According to r2SCAN meta-GGA, a (010) film of Hg4BeTe5 (about 9 Å thick (on the ordered crystal's own axes), with Se for the outermost Te) has a calculated direct band gap of 0.938 eV.

At the DFT (PBEsol) level, a neutral zinc-site vacancy (next to 12 Zn) in Zn7V in No. 225 (32-atom cell, V-rich) (remark: doubtful) shows a formation energy of 0.08 eV.

At the SCAN level, a silicon dopant on a gallium site in GaPtSr in No. 187 (1 in 8) (remark: doubtful: it includes the strain energy of another functional's geometry) shows a substitution energy of -0.15 eV.

According to HSE06 hybrid DFT, IrSc6Sb2(10-10) in No. 189 (19.8 Å film) has a density of states N(E) averaged over approximately EF ± 0.2 eV of 0.727 states/eV per atom.